Calculated properties

LDA run on rock-salt MgO with 1 B for Mg and 1 N for O in 16 formula units, lowest arrangement found, stress-free, space group Cm, pseudocubic axes a ≤ b ≤ c (remark: not checked against measurements) finished: lattice constant a = 4.164 Å, lattice constant b = 4.179 Å, lattice constant c = 4.179 Å, volume per formula unit = 18.18 Å³, largest deviation of a cell angle from 90° = 0.6 degrees
r2SCAN+rVV10 run on α-cristobalite SiO2(101) with 4.9 single silanols per nm², reaction O-B(OEt)2* + H2O → O-B(OH)(OEt)* + EtOH (co-reactant's ligand exchange; following O-H* + B(OEt)3 → O-B(OEt)2* + EtOH; the grafted B is bonded to one O of the surface), 1.63 nm² cell (remark: this method missed its lab check on barriers) finished: activation barrier (from the adsorbed state) = 0.72 eV, transition-state energy (relative to the separated reactants) = -0.02 eV, reverse barrier (from the adsorbed products) = 0.58 eV, overall barrier (largest rise from any state to a later one, desorption included) = 1.05 eV